crystal, case, functional, remark, net spin on the atom (in its Voronoi cell) [electrons]
c-silicon, "Nb substitutional, charge 0, spin 1/2, about D2d symmetry, nucleus: Si with 4 Si at 2.35 to 2.36 Å, 7.7 Å from the atom with the most spin, mean of 8 alike", HSE, -, 0.000
4H-silicon carbide, "Si–H defect pair (Si_C–Hᵢ), 4H polytype, charge 0, spin 1/2, on the hexagonal site of C, about Cs symmetry, nucleus: Si with 3 C at 1.87 Å and 1 Si at 2.15 Å, 2.5 Å from the atom with the most spin, mean of 2 alike", DD-PBE0 on HSE06 geometries, this charge is never the stable one, 0.015